Calculations on Sn substituting for Al in Ca2MgAl3 [R-3m] (1 in 24) with SevenNet-0 (machine-learned potential) yield a substitutional energy of -0.6 eV.
With r2SCAN+D3(BJ)+SOC, we obtain for bromine incorporated on the iodine sublattice (Br_I) in a sheet of La2GeI2 (1/14 substitution) a substitutional energy of -0.6 eV.
Calculations on magnesium incorporated on the calcium sublattice (Mg_Ca) in CaYAu2Ga4 [Amm2, No. 38] (1/4 substitution) with DFT-HSE06 yield a substitutional energy of 1.2 eV.
Calculations on Hf substituting for Zr (13-fold site) in Fe2Zr3Si4 [C2/m] (1 in 9) with MACE-MPA-0 (machine-learned potential) yield a substitutional energy of 0.1 eV.
With DFT-HSE06, we obtain for Se substituting for P (site 1 of 6) in Ga7P6As [Cm] (1 in 12) (remark: doubtful: it includes the strain energy of another functional's geometry) a substitutional energy of 1.0 eV.
Calculations on silicon incorporated on the gallium sublattice (Si_Ga) in WNi6Ga [P4/mmm, No. 123] (1/4 substitution) with DFT-r2SCAN yield a substitutional energy of -0.1 eV.
Calculations on lithium incorporated on the tellurium sublattice (Li_Te) (site 3 of 5) in Ga7Te10 [R32, No. 155] (1/20 substitution) with DFT-PBEsol yield a substitutional energy of 0.0 eV.
With MACE-MPA-0 (machine-learned potential), we obtain for Ca substituting for Nb in Nb3Te4 [P63/m] (1 in 12) a substitutional energy of -0.4 eV.
Calculations on boron incorporated on the silicon sublattice (B_Si) in Cu2ZnSiS2Se2 [Fmm2, No. 42] (1/4 substitution) with PET-OMat-S (machine-learned potential) yield a substitutional energy of 0.8 eV.
With DFT-HSE06, we obtain for Ti substituting for Sc in La3ScZn4 [P4/mmm] (1 in 4) a substitutional energy of 0.9 eV.
With SevenNet-l3i5 (machine-learned potential), we obtain for tantalum incorporated on the vanadium sublattice (Ta_V) in 2H-vanadium disulfide (1/8 substitution) (remark: doubtful: it includes the strain energy of another functional's geometry) a substitutional energy of -0.4 eV.
Calculations on lead incorporated on the magnesium sublattice (Pb_Mg) (site 2 of 6) in Mg4YCu [Cmmm, No. 65] (1/32 substitution) with MS0 (remark: doubtful: it includes the strain energy of another functional's geometry) yield a substitutional energy of -0.7 eV.